Compound; Space group; Method; Hole polaron effective mass [m_0]
AgBi₅S₈; F4̄3m; r²SCAN+rVV10 and r²SCAN; 3.0
Hg₂ZnS₃; P3m1; r2SCAN; 0.81
Ca₂ScGaS₅; Cmc2₁; r2SCAN; 1.5
BaAlSi₅O₂N₇; P1; r2SCAN; 7.6